Computed values

Within transition-state theory on RPBE//r2SCAN+rVV10, the reaction GeH4(g) + H* → GeH3* + H2(g) (exchange with a surface group; the molecule's Ge atom gives one of its own H atoms to the leaving group, and takes the surface's) at a surface Si atom on H-covered Si(001)-2×1, strained by −1.5% in its plane (2.29 nm² cell) (remark: not checked against measurements; a lower path may exist) is found to have a log₁₀ of the rate of crossing the barrier from the gas, per free site, in s⁻¹, at p = 1 Torr and T = 400 °C of -11.3, a log₁₀ of the rate of crossing the barrier from the gas, per free site, in s⁻¹, at p = 1 Torr and T = 600 °C of -7.5, a log₁₀ of the rate of crossing the barrier from the gas, per free site, in s⁻¹, at p = 1 Torr and T = 800 °C of -5.1 and a log₁₀ of the rate of crossing the barrier from the gas, per free site, in s⁻¹, at p = 1 Torr and T = 1000 °C of -3.4. Within transition-state theory on ωB97M-V//r2SCAN+rVV10, the reaction O-SiH(NMe2)2* + H2O → O-SiH(NMe2)(OH)* + HNMe2 (co-reactant's ligand exchange; following O-H* + SiH(NMe2)3 → O-SiH(NMe2)2* + HNMe2; the grafted Si is bonded to one O of the surface) on amorphous SiO2 with 4.1 OH per nm² (1.45 nm² cell) (remark: r2SCAN+rVV10 missed its lab check on barriers; a higher saddle may lie on the way; one patch of a glass that a learned potential made) is found to have a log₁₀ of the rate of crossing the barrier from the gas, per free site, in s⁻¹, at p = 1 Torr and T = 100 °C of 2.6, a log₁₀ of the rate of crossing the barrier from the gas, per free site, in s⁻¹, at p = 1 Torr and T = 200 °C of 2.7, a log₁₀ of the rate of crossing the barrier from the gas, per free site, in s⁻¹, at p = 1 Torr and T = 300 °C of 2.8, a log₁₀ of the rate of crossing the barrier from the gas, per free site, in s⁻¹, at p = 1 Torr and T = 400 °C of 2.9, a log10 of the rate coefficient in s⁻¹ for crossing the barrier out of the adsorbed state at 100 °C of 7.6 and a log10 of the rate coefficient in s⁻¹ for crossing the barrier out of the adsorbed state at 200 °C of 8.8.